DFT results

Ag1 Pt3 Zn2 (space group P4/mmm, tetragonal), neutral antisite Ag on the Pt sublattice (next to 4 Pt and 8 Zn), supercell size: 24 atoms
functional: DFT (r2SCAN)
mean radial displacement of the defect's first coordination shell (positive outward): 0.037 Å
max. displacement of host atoms: 0.055 Å

In5Al3Sb8 (space group Pm), neutral In vacancy (site 4 of 5), 32-atom cell
functional: DFT (r2SCAN)
mean radial displacement of the defect's first coordination shell (positive outward): -0.302 Å
max. displacement of host atoms: 0.362 Å

ordered Sr0.5Ca0.5Ga2 (space group F-43m, cubic), neutral Sr vacancy, supercell size: 48 atoms
functional: DFT (r2SCAN)
mean radial displacement of the defect's first coordination shell (positive outward): -0.063 Å
max. displacement of host atoms: 0.361 Å

ordered Nb2BSn0.5Ge0.5 (space group P-6m2, hexagonal), neutral antisite Sn on the Ge sublattice, supercell size: 32 atoms
functional: DFT (r2SCAN)
mean radial displacement of the defect's first coordination shell (positive outward): 0.092 Å
max. displacement of host atoms: 0.099 Å